Simulation summary

According to HSE, LuNi2TaO6 [R3] has an elastic stiffness c33 of 257.2 GPa, an elastic stiffness c44 of 85.33 GPa, a largest atomic spin magnetic moment of 1.722 μB, a Voigt-Reuss-Hill Poisson ratio ν_VRH of 0.306, a polycrystalline longitudinal elastic wave velocity vl of 5.806 km/s and a polycrystalline transverse sound velocity of 3.070 km/s. At the rVV10 level, Pt2S3Te [P3m1, no. 156] shows an elastic stiffness c33 of 36.23 GPa, an elastic stiffness c44 of 26.85 GPa and a Voigt-Reuss-Hill Poisson ratio ν_VRH of 0.251. According to r²SCAN, K2GeBr6 [I4/m, no. 87] has an elastic stiffness c33 of 21.82 GPa, an elastic stiffness c44 of 5.05 GPa, a Voigt-Reuss-Hill Poisson ratio ν_VRH of 0.335, a polycrystalline longitudinal elastic wave velocity vl of 2.405 km/s, a polycrystalline transverse sound velocity of 1.197 km/s and a θD from the mean sound velocity of 127.0 K. According to rVV10, TaW3S7Te [P3m1, no. 156] has an elastic stiffness c33 of 58.64 GPa, an elastic stiffness c44 of 11.41 GPa and a Voigt-Reuss-Hill Poisson ratio ν_VRH of 0.254. According to r²SCAN, InAlPAs [P3m1] (on the lattice of InAlPSb) has an elastic stiffness c33 of 101.7 GPa, an elastic stiffness c44 of 29.75 GPa, a Voigt-Reuss-Hill Poisson ratio ν_VRH of 0.167, a polycrystalline longitudinal elastic wave velocity vl of 4.785 km/s, a polycrystalline transverse sound velocity of 3.025 km/s and a θD from the mean sound velocity of 329.2 K. According to N12, Sr2SiPtO6 [I4/m, no. 87] has an elastic stiffness c33 of 229.5 GPa, an elastic stiffness c44 of 64.19 GPa, a Voigt-Reuss-Hill Poisson ratio ν_VRH of 0.325, a polycrystalline longitudinal elastic wave velocity vl of 6.196 km/s, a polycrystalline transverse sound velocity of 3.157 km/s and a θD from the mean sound velocity of 474.5 K. At the HSE level, Ta4Cr2C3 [P3m1, no. 156] shows an elastic stiffness c33 of 519.4 GPa, an elastic stiffness c44 of 108.8 GPa, a Voigt-Reuss-Hill Poisson ratio ν_VRH of 0.269, a polycrystalline longitudinal elastic wave velocity vl of 6.023 km/s, a polycrystalline transverse sound velocity of 3.384 km/s and a θD from the mean sound velocity of 485.2 K. At the r²SCAN level, Ba2SrInO [P4/mmm, no. 123] shows an elastic stiffness c33 of 62.90 GPa, an elastic stiffness c44 of 26.44 GPa, a Voigt-Reuss-Hill Poisson ratio ν_VRH of 0.256, a polycrystalline longitudinal elastic wave velocity vl of 3.533 km/s, a polycrystalline transverse sound velocity of 2.024 km/s and a θD from the mean sound velocity of 211.5 K. According to PBE0+SOC, Li2SiWO6 [R3] has an elastic stiffness c33 of 134.3 GPa, an elastic stiffness c44 of 20.51 GPa, a Voigt-Reuss-Hill Poisson ratio ν_VRH of 0.300, a polycrystalline longitudinal elastic wave velocity vl of 5.593 km/s, a polycrystalline transverse sound velocity of 2.987 km/s and a θD from the mean sound velocity of 465.8 K. At the GGA-PBEsol level, HfScAl [P63/mmc, no. 194] shows an elastic stiffness c33 of 162.5 GPa, an elastic stiffness c44 of 51.44 GPa, a Voigt-Reuss-Hill Poisson ratio ν_VRH of 0.304, a polycrystalline longitudinal elastic wave velocity vl of 4.631 km/s, a polycrystalline transverse sound velocity of 2.459 km/s and a θD from the mean sound velocity of 302.1 K. At the GGA-PBEsol level, Ti5Ru4Al [P4/mmm] shows an elastic stiffness c33 of 259.6 GPa, an elastic stiffness c44 of 97.26 GPa, a Voigt-Reuss-Hill Poisson ratio ν_VRH of 0.287, a polycrystalline longitudinal elastic wave velocity vl of 6.530 km/s, a polycrystalline transverse sound velocity of 3.568 km/s and a θD from the mean sound velocity of 486.7 K. According to GGA-PBEsol, Lu2AsO2 [I4/mmm] has an elastic stiffness c33 of 151.7 GPa, an elastic stiffness c44 of 12.91 GPa and a Voigt-Reuss-Hill Poisson ratio ν_VRH of 0.335.